Computed values

When ZnCd$_{2}$MgTe$_{4}$ (R3m) is calculated with PBEsol, the theoretical lowest direct bandgap is 0.830 eV.
In the lab, SiC (cubic, F-43m) shows a smallest direct gap of 6.0 eV (300 K). When 6H-silicon carbide (P6$_{3}$mc) (initial structure: P63mc, variant 1) is calculated with HSE06, the theoretical lowest direct bandgap is 4.124 eV.